DFT results

According to LAK on r²SCAN geometries, an In atom (bonded to 6 O at 2.06 to 2.24 Å) in amorphous InGaZnO4 (cooled at 3 K/ps) (defect-free, quenched sample 1) (remark: such values missed their lab check, which had only other elements; a learned potential made the glass) has a quadrupole coupling C_Q of ¹¹⁵In of -189 MHz.